Simulation summary

CpH(ads) on Mo(110) was studied in rev-vdW-DF2, where its shortest interfacial C–Mo bond, adsorbate C to surface Mo equals 2.24 Å and its max. C-C bond length (adsorbate) equals 1.52 Å.